We ran transition-state theory on optB88-vdW//r2SCAN+rVV10 (no better than guessing on published processes) on the initial uptake of tricarbonyl(trimethylenemethane)ruthenium after the inhibitor CF3COOH (100 Pa; a layer with a one-molecule gap in each cell wherever it stays) on bare TiN(100) versus amorphous SiO2 with 4.1 OH per nm² (precursor at 10 Pa) (remark: r2SCAN+rVV10 missed its lab check on sticking probabilities; first steps on ideal surfaces, not a film's selectivity; one patch of a glass that a learned potential made; the limits are for a further step that takes 1 s or no time; the reference surface relaxed to a lower form; the slab has a lower form; this approach missed its lab check on selectivity; uptake on TiN(100) is rough) and found that its lower limit of log10 of the uptake rate on TiN(100) over that on SiO2 (150 °C) is -17.0 and its upper limit of log10 of the uptake rate on TiN(100) over that on SiO2 (150 °C) is -6.2.